DFT results

## cubic yttria, substitutional calcium on the yttrium site adjacent to substitutional hafnium on the yttrium site (CaY–HfY), charge 0, on the Y site with 6 O at 2.25 to 2.33 Å and the Y site with 6 O at 2.28 Å, atom: Ca with 6 O at 2.35 to 2.46 Å, part of the defect
r2SCAN results
ground-state q_Bader(Ca): 1.57 e

## RhAl (rhodium aluminide) (Pm3̄m), vacancy-mediated migration of calcium, on the Al sublattice, in a pair with one Al vacancy
r2SCAN results
Q_Bader(Ca), lowest-energy state: 1.18 e
magnetic moment of Ca in the lowest-energy state: 0 μ_B
ground-state relaxation volume: 3.3 Å³
shortest Ca-Rh distance in the lowest-energy state: 2.68 Å
shortest Ca-Al distance in the lowest-energy state: 2.99 Å

## single Ca atom on freestanding monolayer 1H-MoTe₂ with a V_Mo defect, at its adsorption site
r2SCAN+rVV10 results
q_Bader(Ca): 1.41 e
Hirshfeld moment on Ca: 0.00 μ_B
M_tot: 0.0 μ_B
nearest-neighbour Ca–Te distance: 2.89 Å

## NbSi2 (P6222), Ca on Si's site
r2SCAN results
Ca Bader charge: 1.12 e
local magnetic moment on Ca: 0 μ_B
trace of the relaxation volume tensor: 14.4 Å³
shortest Ca-Si interatomic distance: 2.72 Å
shortest Ca-Nb interatomic distance: 2.79 Å

## interstitially incorporated Ca in amorphous La₂O₃, charge q = +2, average of all cells
r2SCAN results
remark: a learned potential made the glass
Q_Bader(Ca) at the initial minimum of the migration path: 1.53 e
net spin moment at the start of migration: 0.0 μ_B
first-neighbor distance of Ca at the starting point of the migration path: 2.23 Å
glass strain energy at the initial minimum of the migration path: 1.09 eV